[r²SCAN+rVV10] Y₄CP (space group C2/c): C-site V_zz = -0.18 ×10²¹ V/m², electric field gradient asymmetry η at the carbon nucleus = 0.07, P-site V_zz = -1.81 ×10²¹ V/m², electric field gradient asymmetry η at the phosphorus nucleus = 0.50
[r²SCAN] strontium calcium copper silicide (SrCaCuSi₃) (space group Fmmm): Sr-site V_zz = 1.03 ×10²¹ V/m², electric field gradient asymmetry η at the strontium nucleus = 0.72, Sr NQCC (absolute value) = 7.58 MHz, maximum strontium nuclear quadrupole resonance (NQR) frequency = 1.21 MHz, Ca-site V_zz = -0.35 ×10²¹ V/m², electric field gradient asymmetry η at the calcium nucleus = 0.25
[r²SCAN+rVV10] rubidium actinium plutonium sulfide (Rb₃Ac₂PuS₆) (space group C2/m): Ac-site V_zz = 17.3 ×10²¹ V/m², electric field gradient asymmetry η at the actinium nucleus = 0.01
[r²SCAN] intermetallic Mg₂NiAu (space group P4/mmm): Mg-site V_zz = -0.01 ×10²¹ V/m², Ni-site V_zz = -0.77 ×10²¹ V/m², electric field gradient asymmetry η at the nickel nucleus = 0.00, Ni NQCC (absolute value) = 3.03 MHz, maximum nickel nuclear quadrupole resonance (NQR) frequency = 1.51 MHz
[r²SCAN+rVV10] cesium cadmium rhodium bromide (CsCdRhBr₆) (space group P312): Rh-site V_zz = 0.96 ×10²¹ V/m², electric field gradient asymmetry η at the rhodium nucleus = 0.00, Br-site V_zz = 34.9 ×10²¹ V/m², electric field gradient asymmetry η at the bromine nucleus = 0.73, Br NQCC (absolute value) = 261 MHz, maximum bromine nuclear quadrupole resonance (NQR) frequency = 141 MHz
[r²SCAN+U] actinium cobalt iridium oxide (AcCoIrO₆) (space group P312): Co-site V_zz = 0.23 ×10²¹ V/m², electric field gradient asymmetry η at the cobalt nucleus = 0.00, Co NQCC (absolute value) = 2.33 MHz, maximum cobalt nuclear quadrupole resonance (NQR) frequency = 0.499 MHz, Ac-site V_zz = -30.8 ×10²¹ V/m², electric field gradient asymmetry η at the actinium nucleus = 0.00
[r²SCAN+rVV10] Cs₂SnIBrCl₂ (space group I4mm): Br-site V_zz = 13.7 ×10²¹ V/m², electric field gradient asymmetry η at the bromine nucleus = 0.00, Br NQCC (absolute value) = 102 MHz, maximum bromine nuclear quadrupole resonance (NQR) frequency = 51.0 MHz, Cl-site V_zz = 9.80 ×10²¹ V/m², electric field gradient asymmetry η at the chlorine nucleus = 0.16
[r²SCAN] Sr2Zn15Al2 (space group R-3m): Sr-site V_zz = 0.23 ×10²¹ V/m², electric field gradient asymmetry η at the strontium nucleus = 0.00, Sr NQCC (absolute value) = 1.72 MHz, maximum strontium nuclear quadrupole resonance (NQR) frequency = 0.287 MHz, Al-site V_zz = -1.96 ×10²¹ V/m², electric field gradient asymmetry η at the aluminum nucleus = 0.00
[r²SCAN] intermetallic BaMgGa₄ (space group P6/mmm): Ba-site V_zz = -3.53 ×10²¹ V/m², electric field gradient asymmetry η at the barium nucleus = 0.00, Ba NQCC (absolute value) = 20.2 MHz, maximum barium nuclear quadrupole resonance (NQR) frequency = 10.1 MHz, Mg-site V_zz = 0.16 ×10²¹ V/m², electric field gradient asymmetry η at the magnesium nucleus = 0.00
[r²SCAN] barium calcium iridium oxide (Ba₃CaIr₂O₉) (space group C2/c): Ca-site V_zz = 0.24 ×10²¹ V/m², electric field gradient asymmetry η at the calcium nucleus = 0.08, Ca NQCC (absolute value) = 0.233 MHz, maximum calcium nuclear quadrupole resonance (NQR) frequency = 0.050 MHz
[r²SCAN+rVV10] barium bismuth antimonide (BaBi₂Sb) (space group C2/m): Ba-site V_zz = -7.20 ×10²¹ V/m², electric field gradient asymmetry η at the barium nucleus = 0.64, Ba NQCC (absolute value) = 41.1 MHz, maximum barium nuclear quadrupole resonance (NQR) frequency = 21.9 MHz, Bi-site V_zz = -53.6 ×10²¹ V/m², electric field gradient asymmetry η at the bismuth nucleus = 0.36
[r²SCAN] lanthanum magnesium rhodium arsenide (La₂MgRh₃As₄) (space group P4̄m2): La-site V_zz = -1.65 ×10²¹ V/m², electric field gradient asymmetry η at the lanthanum nucleus = 0.58, La NQCC (absolute value) = 8.23 MHz, maximum lanthanum nuclear quadrupole resonance (NQR) frequency = 1.70 MHz, Mg-site V_zz = 0.06 ×10²¹ V/m², electric field gradient asymmetry η at the magnesium nucleus = 0.00
[r²SCAN+U] Sr₂Ni(SeO₃)₂Cl₂ (space group P2₁/c): Sr-site V_zz = -5.40 ×10²¹ V/m², electric field gradient asymmetry η at the strontium nucleus = 0.79, Sr NQCC (absolute value) = 39.8 MHz, maximum strontium nuclear quadrupole resonance (NQR) frequency = 6.29 MHz, Ni-site V_zz = 4.24 ×10²¹ V/m², electric field gradient asymmetry η at the nickel nucleus = 0.09
[r²SCAN] indium ruthenium fluoride (InRuF₆) (space group R3̄): In-site V_zz = -1.08 ×10²¹ V/m², electric field gradient asymmetry η at the indium nucleus = 0.00, In NQCC (absolute value) = 20.1 MHz, maximum indium nuclear quadrupole resonance (NQR) frequency = 3.35 MHz, Ru-site V_zz = 20.6 ×10²¹ V/m², electric field gradient asymmetry η at the ruthenium nucleus = 0.00
[r²SCAN] yttrium rhodium tin boride (Y₃Rh₉Sn₃B₂) (space group P6̄2m): Y-site V_zz = 5.28 ×10²¹ V/m², electric field gradient asymmetry η at the yttrium nucleus = 0.37, Sn-site V_zz = 8.43 ×10²¹ V/m², electric field gradient asymmetry η at the tin nucleus = 0.49, B-site V_zz = -0.54 ×10²¹ V/m², electric field gradient asymmetry η at the boron nucleus = 0.00
[r²SCAN+rVV10] Sr₂Sn₂As₂P (space group C2/m): Sr-site V_zz = 3.81 ×10²¹ V/m², electric field gradient asymmetry η at the strontium nucleus = 0.35, Sr NQCC (absolute value) = 28.1 MHz, maximum strontium nuclear quadrupole resonance (NQR) frequency = 4.64 MHz, Sn-site V_zz = -5.65 ×10²¹ V/m², electric field gradient asymmetry η at the tin nucleus = 0.12
[r²SCAN] intermetallic MgTiZnIn (space group Pmmm): In-site V_zz = 12.9 ×10²¹ V/m², electric field gradient asymmetry η at the indium nucleus = 0.51, In NQCC (absolute value) = 241 MHz, maximum indium nuclear quadrupole resonance (NQR) frequency = 39.2 MHz
[r²SCAN] intermetallic Ba₃Sr₂Au₄ (space group C2/m): Sr-site V_zz = -2.48 ×10²¹ V/m², electric field gradient asymmetry η at the strontium nucleus = 0.39, Sr NQCC (absolute value) = 18.3 MHz, maximum strontium nuclear quadrupole resonance (NQR) frequency = 3.01 MHz
[r²SCAN+U] calcium magnesium titanium oxide (CaMg₁₄TiO₁₆) (space group P4/mmm): Ca-site V_zz = -3.79 ×10²¹ V/m², electric field gradient asymmetry η at the calcium nucleus = 0.01, Ca NQCC (absolute value) = 3.74 MHz, maximum calcium nuclear quadrupole resonance (NQR) frequency = 0.801 MHz, Ti-site V_zz = 5.61 ×10²¹ V/m², electric field gradient asymmetry η at the titanium nucleus = 0.36
[r²SCAN] intermetallic Co₂NiGa₈ (space group Cmmm): Co-site V_zz = 0.65 ×10²¹ V/m², electric field gradient asymmetry η at the cobalt nucleus = 0.29, Co NQCC (absolute value) = 6.57 MHz, maximum cobalt nuclear quadrupole resonance (NQR) frequency = 1.40 MHz, Ni-site V_zz = 3.45 ×10²¹ V/m², electric field gradient asymmetry η at the nickel nucleus = 0.85
[r²SCAN+rVV10] NaPr4N2I7 (space group Pna21): Na-site V_zz = -0.49 ×10²¹ V/m², electric field gradient asymmetry η at the sodium nucleus = 0.41, Na NQCC (absolute value) = 1.24 MHz, maximum sodium nuclear quadrupole resonance (NQR) frequency = 0.637 MHz
[r²SCAN+U] chromium vanadium tungsten oxide (CrVWO₆) (space group P3̄1c): Cr-site V_zz = -0.47 ×10²¹ V/m², electric field gradient asymmetry η at the chromium nucleus = 0.00, Cr NQCC (absolute value) = 1.70 MHz, maximum chromium nuclear quadrupole resonance (NQR) frequency = 0.850 MHz, V-site V_zz = 7.63 ×10²¹ V/m², electric field gradient asymmetry η at the vanadium nucleus = 0.00
[r²SCAN] intermetallic Ca₂PtCu (space group Amm2): Cu-site V_zz = -4.28 ×10²¹ V/m², electric field gradient asymmetry η at the copper nucleus = 0.88, Cu NQCC (absolute value) = 22.7 MHz, maximum copper nuclear quadrupole resonance (NQR) frequency = 12.8 MHz
[r²SCAN] BeGaAlSe4 (space group I-4): Be-site V_zz = -0.041 ×10²¹ V/m², electric field gradient asymmetry η at the beryllium nucleus = 0.00, Be NQCC (absolute value) = 0.053 MHz, maximum beryllium nuclear quadrupole resonance (NQR) frequency = 0.026 MHz, Ga-site V_zz = 0.104 ×10²¹ V/m², electric field gradient asymmetry η at the gallium nucleus = 0.00